DFT results

When AgIn [C2/m] (-3.6% biaxial strain parallel to (001), zero out-of-plane strain) is calculated with SCAN, the near-Fermi-level density of states (DOS, window half-width ≈ 0.2 eV) is 0.284 states/eV per atom and the ⟨vF⟩ is 12.71 10⁵ m/s. When CrTiN2 [R-3m] is calculated with PBEsol, the total magnetic moment per atom is 0.51 Bohr magnetons per atom. We ran r2SCAN+D3(BJ) on Pt4Se7Te [Cm] (biaxially strained by -0.8% in the (001) plane) and found that its cell volume per atom is 21.1 Å3/atom. When InBeAs [P6_3/mmc] is calculated with PBE, the near-Fermi-level density of states (DOS, window half-width ≈ 0.2 eV) is 0.231 states/eV per atom.